DFT results

r2SCAN run on Zr3Ni2Si3 [P-62m, no. 189], (30-31) slab, ISPIN = 1 finished: surface energy = 1.86 J/m²
r2SCAN run on V2TeO7 [P212121, no. 19], (010) slab (remark: perhaps lowered by a distortion) finished: surface energy = 0.30 J/m²
r2SCAN+rVV10 run on KTlIn2Se4 [P4/mcc, no. 124], (110) slab finished: surface energy = 0.31 J/m²
r2SCAN run on YHf2Re6 [Cmcm], (021) surface finished: surface energy = 2.89 J/m²
r2SCAN run on PbGe12Si11O48 [C2, no. 5], (20-1) slab finished: surface energy = 1.00 J/m²
r2SCAN run on LiBa3Cu2Se2SF3 [Pmmn, no. 59], (201) slab finished: surface energy = 0.46 J/m²
r2SCAN+U run on Mn3(PO4)2 [P21/c, no. 14], (10-1) slab finished: surface energy = 0.65 J/m²
r2SCAN run on Na11CuC12O12N12 [C2, no. 5], (100) slab finished: surface energy = 0.57 J/m²